DFT results

formula; system; method; remark; result
Sc at the Σ5 (210)[001] symmetric tilt grain boundary in bcc Mo; one solute atom per 0.89 nm²; RPBE; the same calculation in r2SCAN missed its lab check; segregation energy from a substitutional site in bulk Mo (negative if bound) (most stable site) -0.55 eV
Bi at the Mo(110)/TiN(111) coincidence interface with N-terminated TiN; substitution at the most open Mo site, coverage one solute per 0.98 nm², 14 and 13 surface cells matched, relative rotation 0.8°, TiN strained 0.2% and -2.7%; DFT (r2SCAN); "not checked against measurements; an idealized interface, with no sites tried inside the TiN"; segregation energy from a substitutional site in bulk Mo (negative if bound) -0.57 eV